| compound | space group | system | functional | remark | result |
|---|---|---|---|---|---|
| Mg3Cd3Hg9P2Te13 | P1 | far pair | HSE | - | calculated widest gap near the Fermi level 0.600 eV; calculated gap between filled and empty levels 0.000 eV |
| Ca3Al2Si2 | No. 71 | (010) face, 11.1 Å film | HSE12 | - | density of states within about 0.2 eV of the Fermi level 0.320 states/eV per atom |
| Cu2CdSiS4 | No. 31 | Pt_{Cd}, 1 in 4 | GGA-PBEsol | - | substitution energy 1.98 eV |
| TaPt | No. 51 | neutral V_{Ta} (site 2 of 2), 24-atom cell, Ta-rich | GGA-PBEsol | - | formation energy 2.59 eV |
| IrRh2NiAl4 | No. 166 | (10-10) face, 4.8 Å film | GGA-PBEsol | - | surface energy 2.26 J/m² |
| ordered BaIn3.5Al0.5 | No. 21 | - | GGA-PBEsol | - | density of states within about 0.4 eV of the Fermi level 0.303 states/eV per atom |
| AgGaP2S6 | C2 | sheet, 1 layer | TASK | - | ionization energy 6.03 eV |
| ordered Sc0.5Al0.5N | No. 156 | (11-20) face, 5.0 Å film | mBEEF | doubtful: it includes the strain energy of another functional's geometry | surface energy 1.65 J/m² |
| Y2NiGe6 | No. 6 | - | r²SCAN | - | lattice constant a 3.968 Å; lattice constant b 4.054 Å; lattice constant c 10.88 Å |
| Ti2GeN | No. 166 | (11-20) face, 6.0 Å film | r²SCAN | - | work function 3.69 eV |
| Nb2CuZn3 | P63/mmc | - | BEEF-vdW | - | density of states within about 0.4 eV of the Fermi level 0.871 states/eV per atom |
| BaPtBi3 | No. 31 | - | r²SCAN+D3(BJ) | - | volume 30.7 Å³ per atom |